Calculated properties

Formula, Symmetry, System, Method, Result
TmFeO3, Pnma, -, r²SCAN+U+rVV10, formation energy from the elements -2.9 eV atom⁻¹
CTaTi2(11-2) slab, "C2/m, #12", -, r2SCAN meta-GGA, work function φ 4.2 eV
Ag2AlInSe4, "I-4, #82", -, Boltzmann equation in r²SCAN, "relative coherence contribution to the lattice thermal conductivity at 300 K (BTE, r2SCAN) 16.46 %; κ_L anisotropy (max/min) at 300 K from the r²SCAN phonon BTE 1.17; smallest principal value of the lattice thermal conductivity tensor at 300 K from the Boltzmann transport equation with r²SCAN 0.58 W/m-K; mean fractional phonon linewidth at T = 300 K from r²SCAN Boltzmann transport calculations 5.27 %; average lattice thermal conductivity at 300 K from the Boltzmann transport equation with r2SCAN 0.65 W/m-K; average lattice thermal conductivity at 300 K for a grain size of 20 nm (r2SCAN) 0.403 W/m-K"
CaGe, "Cmcm, #63", -, "Meep, on r²SCAN", WGP extinction ratio at λ = 365 nm 33.0 dB; transmittance of the wire-grid polarizer at 365 nm 64 %
N2ScZr, "R-3m, #166", -, "Meep, on r²SCAN", 365 nm extinction ratio as a wire-grid polarizer 6.2 dB; wire-grid transmittance T at λ = 365 nm 80 %
zinc-blende beryllium telluride, -, temperature: 300, GGA-PBEsol, "κ_lat,c (300 K, BTE, PBEsol) 84.52 W/m-K"
Au2BeSiTe4, "I-4, #82", -, r²SCAN+rVV10, formation energy from the elements -0.1 eV atom⁻¹
GaHfNi, "P-62m, #189", -, r2SCAN meta-GGA, formation energy from the elements -0.7 eV atom⁻¹